GW (G0W0 from PBE) gives rhombohedral NaNCO (space group R3m, #160) (P = 7.5 GPa) a calculated smallest valence-to-conduction band gap at the same k-point of 8.080 eV. HSE12s gives orthorhombic BeMg₃Se₂Te₂ (space group Pmm2, #25) a calculated smallest valence-to-conduction band gap at the same k-point of 2.887 eV. PBEsol gives orthorhombic MgCd₂ZnS₄ (space group Pmm2, #25) a calculated smallest valence-to-conduction band gap at the same k-point of 1.678 eV. mTASK predicts that monoclinic SrPbCdO₂Br₂ (space group Cm, #8) has a calculated smallest valence-to-conduction band gap at the same k-point of 4.496 eV.